Q: What does r2SCAN+rVV10 give for the reaction C6H6N* + H2O → aniline + OH* at a full inhibitor layer of aniline (bound by aniline + OH* → C6H6N* + H2O; 2.7 per nm²) on amorphous TiO₂ with 4.1×10¹⁴ OH/cm² (1.46 nm² cell) (remark: one patch of a glass that a learned potential made)?
A: The length of the new O-Ti bond in the product is 1.82 Å.